{"compound": "BN: monolayer hexagonal BN with 1 Al and 4 C added, and 1 B removed, structure 362fb6", "method": "PBEsol", "relative energy (starting structure = 0) [eV]": -2.40}